r²SCAN + Landauer transport predicts that H at the Σ19 symmetric tilt GB in fcc Cu with boundary plane (331) and tilt axis [1-10] (interstitial impurity, 0.9 impurity atoms per nm²) (remark: this method missed its lab check on pure metals' clean boundaries; may not be converged) has a segregation-induced change in GB specific resistance of 0.015 fΩ m², a specific resistance of 0.269 fΩ m², a ⟨R⟩, average electron reflection probability of 23.8 % and a G/A (Landauer) of 0.8819 ×10¹⁵ S/m².
r²SCAN+rVV10 predicts that substitutionally doped TiO2 (α-PbO2 prototype, 16 formula units) with In occupying 1 of the Ti sites and F occupying 1 of the O sites (lowest-energy configuration found, zero stress) (remark: this method missed its lab check; these methods wrongly put other TiO2 phases below rutile; the α-PbO2-type cell's phonons weren't tested) has a relative energy (rutile = 0) of -21.8 meV per formula unit.
HSE06-D3//r²SCAN+rVV10 predicts that SrO-terminated tetragonal SrTiO3(001), hydroxylated with 3.3 two-Sr-bridging OH and 3.3 lattice OH per nm², with ZrCl4 adsorbed (intact molecule, surface coverage 0.83 nm^-2) (remark: not checked against measurements; the real surface's reconstruction is left out; the surface is metastable, as it has a lower form; a bond of the surface opens) has an electronic adsorption energy ΔE_ads, exothermic negative of -4.36 eV.
r2SCAN predicts that substitutional In on the Cd site at the Te-core 30° Shockley partial in cadmium telluride (F-43m, #216) (Burgers vector 1/6⟨112⟩, line direction ⟨110⟩, glide plane (111), lowest-energy core found, one defect per 18.5 Å of line) (remark: this method missed its lab check in Si; includes the potential of a charged line, which depends on the cell) has an E_b to the dislocation (E_b > 0 attractive), E_F − E_VBM = 0.51 eV of 0.49 eV and an E_b to the dislocation (E_b > 0 attractive), E_F − E_VBM = 1.12 eV of 0.49 eV.
RPBE on rescaled rev-vdW-DF2 geometries predicts that interstitial O in the Rh(100) subsurface (most favorable subsurface site in the top 2.15 Å for the most weakly adsorbed atom at a coverage of 5.2 O atoms per nm² (3 per supercell), the rest left on the surface) (remark: the same calculation in rev-vdW-DF2 missed its lab check on pure metals) has an E − E(O on surface) of 1.48 eV.
HSE06 gives oxygen vacancy in amorphous indium–gallium–zinc oxide (In:Ga:Zn atomic ratio 5:1:3) (N = 168 atoms, sample 2) (remark: a learned potential made the glass; not checked against measurements; the RPA puts such levels lower in energy) an E_c − E(+2/0), lowest-energy site for each charge state of -0.56 eV.
HSE06 gives Gd_Mo in alpha-molybdenum ditelluride a Gd–Te nearest-neighbour bond length for charge -3 of 2.91 Å and an off-center displacement of Gd (charge state -3) of 0.00 Å.
HSE06 (partly with r²SCAN force constants) + T-matrix predicts that Ir_Ga in gallium nitride (net charge +2 e) (remark: not checked against measurements; the defect's scattering is probably a little low; a charged defect's resonance can depend on the cell's size; from a small supercell, whose images affect the defect strongly) has a lowest-lying phonon scattering resonance frequency, phase-shift derived, sharp or broad of 2.5 THz.
ωB97M-V/SMD//B3LYP-D4 gives HF2⁻ attack on a Si(OSiH3)F2-OSiH3 cluster representing SiO2 with Si–O bond rupture in aqueous medium (1 M etchant, 2 more waters treated explicitly, associative channel) (remark: this method missed its lab check) a Gibbs free energy barrier at 25 °C (largest rise from the reactants or any preceding minimum) of 25.6 kJ/mol, a base-10 logarithm of the per-bond Eyring rate in s⁻¹ at 25 °C and an etchant concentration of 1 mol L⁻¹ of 8.3 and a dilute-limit log k at 25 °C (k = second-order Eyring rate constant per bond in M⁻¹ s⁻¹) of 8.3.
HISS predicts that F_O in m-zirconia (3-fold Zr-coordinated O site, mean distance 2.09 Å, total magnetic moment 0 μB for q = +1 and 1 μB for q = 0) has a configuration coordinate displacement ΔQ for the +1/0 transition of 1.64 amu^½ Å and a ΔR_max between charge states +1 and 0 of 0.19 Å.
r2SCAN gives Cl_O in amorphous In-Ga-Zn-O (In:Ga:Zn = 1:4:1) (site-averaged, Fermi level at the conduction band minimum (n-type limit), ½Cl2 and ½O2 references) (remark: a learned potential made the glass; not checked against measurements; some of its traps are shallow in r2SCAN, and may ionise in a larger cell) a formation energy at charge -1 of 3.30 eV.
ωB97X-D3(BJ) predicts that gaseous CoCpF has a permanent electric dipole moment (μ) of 3.52 D.
RPBE//r²SCAN+rVV10 gives the reaction S-H* + TiCl4 → S-TiCl3* + HCl (first ligand exchange) on Ge(100)-2×1 covered by SH and H (one each per dimer), same-side SH arrangement along the dimer row (periodic surface cell, 1.28 nm²) (remark: not checked against measurements) an adsorption energy prior to reaction, negative for binding of 0.79 eV, a ΔE_rxn from the separated reactants to the separated products of 0.78 eV, an energy of reaction from isolated reactants to isolated products, at the best site identified of 0.70 eV, an E(adsorbed products) − E(separated reactants), before desorption of 1.22 eV and a desorption energy of the volatile product of -0.43 eV.
DD-PBE0 on HSE06 geometries gives the (Al_Zr–W_Hf) defect complex in ordered Hf0.5Zr0.5O2 (Pc, #7) (polar orthorhombic phase, Hf and Zr in alternate (001) planes, charge -2, spin 3/2, about C1 symmetry, nucleus: Zr with 7 O at 2.02 to 2.41 Å, 3.06 Å from the atom with the most spin) (remark: hardly checked against measurements for such a metal; the isotropic part lacks core polarization) a ⁹¹Zr anisotropic hyperfine coupling constant b (A∥ = a + 2b) of -1.03 MHz.
r2SCAN predicts that Br bound to the Si vacancy in titanium monosilicide (Pnma, #62) (remark: not checked against measurements; the lowest interstitial has a host atom off its site, which may take a high barrier to reach; in the undisturbed crystal it would dissolve less, bind to vacancies more strongly and perhaps move faster; the small cell strains the interstitial, raising its energy) has a base-10 logarithm of the number of vacancies per host atom needed to bind half of the bromine atoms at 100 °C of -87.1, a base-10 logarithm of the number of vacancies per host atom needed to bind half of the bromine atoms at 400 °C of -48.2 and a base-10 logarithm of the number of vacancies per host atom needed to bind half of the bromine atoms at 800 °C of -30.2.
HISS gives a Si dangling bond (backed by two Si and one Ge, a centre of the Pb family) with added Cl near the interface of SiO2 on Si0.75Ge0.25(001) strained to Si (0.9 Å into the Si0.75Ge0.25 from interface 1) (remark: one site in one model; shallow levels aren't counted; a lower structure may be missing) a charge state with the lowest formation energy at every Fermi level in the Si0.75Ge0.25 gap of 0.00 e.